DFT results

## Fe11Ti(PO4)8 in P-1, triclinic
r2SCAN+U results
cell volume per atom: 11.7 Å³ per atom

## Cs5SbO5 in Pna2_1, orthorhombic
r²SCAN results
magnetization M: 0.00 Bohr magnetons per atom

## LiMg2Zn3Be3ScSe10 in Pm
r²SCAN results
cell volume per atom: 20.4 Å³ per atom

## (010) ZrWMo surface in Imma, orthorhombic
PBEsol results
E_surf: 3.03 J m⁻²

## Sc2Hf3CN4 in Cmcm, orthorhombic
r²SCAN results
bulk elastic modulus: 247 GPa

## CsMgTeBr in P-42m
r2SCAN+rVV10 results
mass per unit volume: 4.00 g/cc
energy above the convex hull of competing phases: 50 meV/atom
atomisation energy per atom: 3.14 eV per atom

## K6Li3Al3Sb2As4 in Ibam, orthorhombic
HSE06 with spin-orbit coupling results
proportion of Rashba-type spin texture at the CB edge calculated with HSE06: 0.00 %
valley splitting energy at the top of the valence band with the HSE06 hybrid functional: 0.000 meV
difference between the minimum direct gap and the fundamental gap (HSE06+SOC): 0.00 eV

## V6Ni16Si7 in Fm-3m, cubic
r²SCAN results
cell volume per atom: 11.5 Å³ per atom